Simulation summary

According to rev-vdW-DF2//r2SCAN+rVV10, the reaction Ag* + Cl* + CH4(g) → Ag(CH3)* + HCl(g) at a top Ag atom (originally bonded to 4 Cl) on AgCl(100) facet (surface area of 1.81 nm² per cell) (remark: not checked against measurements; includes a rearrangement of the surface; the whole slab distorted, so it may not be the real surface) has a reaction energy of the ligand uptake step of 1.65 eV. According to rev-vdW-DF2//r2SCAN+rVV10, the reaction Zn* + F* + Sn(acac)2(g) → Zn(acac)* + SnF(acac)(g) at a top Zn atom (originally bonded to 4 F and 1 O) on fluorinated wz-ZnO(10-10), 11.9 F nm⁻² (surface area of 1.34 nm² per cell) (remark: not checked against measurements; the surface is metastable, as it has a lower form) has a reaction energy of the ligand uptake step of -0.75 eV. According to ωB97M-V//r2SCAN+rVV10, the reaction Hf* + NH3(g) → Hf(NH3)* at a top Hf atom (originally bonded to 5 F and 1 O) on a-HfO2 with an areal fluorine density of 6.7×10¹⁴ cm⁻² (surface area of 1.19 nm² per cell) (remark: not checked against measurements; a state may be metastable; one patch of a glass that a learned potential made; the surface is metastable, as it has a lower form) has a reaction energy of the ligand uptake step of -1.48 eV. According to RPBE//r2SCAN+rVV10, the reaction Al(CF3COO)2* + CF3COOH(g) → Al(CF3COO)3* + H* (on O) at a top Al atom (originally bonded to 3 O) on α-Al2O3 (0001), clean surface (surface area of 1.37 nm² per cell) (remark: not checked against measurements; a state may be metastable) has a reaction energy of the ligand uptake step of -0.92 eV. At the RPBE//r2SCAN+rVV10 level, the reaction CoCl2* + CO(g) → CoCl2(CO)* at the added Co atom (originally bonded to 3 Co) on Co(0001) carrying one adatom (surface area of 1.31 nm² per cell) (remark: not checked against measurements; a state may be metastable) shows a reaction energy of the ligand uptake step of -0.98 eV. According to rev-vdW-DF2//r2SCAN+rVV10, the reaction AlBr2* + F* + HBr(g) → AlBr3* + HF(g) at the added Al atom (originally bonded to 5 F) on α-AlF3(01-12) with one added AlF3 unit (1.92 nm² cell) (remark: not checked against measurements; a state may be metastable) has a reaction energy of the ligand uptake step of 0.49 eV. According to RPBE//r2SCAN+rVV10, the reaction Sc(PMe3)* + PMe3(g) → Sc(PMe3)2* at a top Sc atom (originally bonded to 5 F) on five-coordinate site of ScF3(100) (surface area of 1.62 nm² per cell) (remark: not checked against measurements; a state may be metastable; includes a rearrangement of the surface) has a reaction energy of the ligand uptake step of 2.41 eV. At the rev-vdW-DF2//r2SCAN+rVV10 level, the reaction Al* + F* + H2(g) → AlH* + HF(g) at a top Al atom (originally bonded to 4 F and 2 O) on glassy AlOF (surface: rebuilt, cell area: 1.39 nm²) (remark: not checked against measurements; one site of one small amorphous model) shows a reaction energy of the ligand uptake step of 1.86 eV. At the r2SCAN+rVV10 level, the reaction Hf(OCH3)2* + CH3OH(g) → Hf(OCH3)3* + H* (on O) at a top Hf atom (originally bonded to 6 O) on bare monoclinic HfO2(-111) (1.31 nm² cell) (remark: not checked against measurements; a state may be metastable) shows a reaction energy of the ligand uptake step of -1.11 eV. According to HSE06-D3(BJ)//r2SCAN+rVV10, the reaction Hf(Me2amd)2* + F* + H(Me2amd)(g) → Hf(Me2amd)3* + HF(g) (Me2amd = N,N'-dimethylacetamidinate) at a top Hf atom (originally bonded to 6 F) on HfF4(100) facet (surface area of 1.52 nm² per cell) (remark: not checked against measurements; a state may be metastable) has a reaction energy of the ligand uptake step of 0.82 eV. At the ωB97M-V//r2SCAN+rVV10 level, the reaction Si* + F* + HCl(g) → SiCl* + HF(g) at a top Si atom (originally bonded to 3 O and 1 F) on a-SiO2 with an areal fluorine density of 4.1×10¹⁴ cm⁻² (surface area of 1.45 nm² per cell) (remark: not checked against measurements; one patch of a glass that a learned potential made) shows a reaction energy of the ligand uptake step of 0.54 eV. According to r2SCAN+rVV10, the reaction Hf(C2H5)* + F* + Zn(C2H5)2(g) → Hf(C2H5)2* + ZnF(C2H5)(g) at a top Hf atom (originally bonded to 6 F) on glassy HfF4 (surface area of 1.39 nm² per cell) (remark: not checked against measurements; one site of one small amorphous model) has a reaction energy of the ligand uptake step of 1.02 eV.